First-principles data

LaPd2Sb2 (P4/nmm), +1% biaxial strain in the (100) plane by MACE-MPA-0 (machine-learned potential) → E_strain 1.496 meV/atom, mean in-plane normal stress in the tension-positive convention 1.014 GPa